Formula	Space group	System	Functional	Remark	Result
MgZnSe$_2$	P$\bar{4}$m2	-	DFT (r2SCAN)	signs depend on the cell's orientation	NLO coefficient d31 -9.14 pm/V
Ba$_3$MgIr$_2$O$_9$	P$\bar{3}$m1	temp. 600 K	DFT (r2SCAN)	-	median mean free path (MFP) of heat-conducting phonons 22 nm; median heat-carrier speed 2.9 km s⁻¹; median phonon scattering time for heat-carrying modes 6.6 ps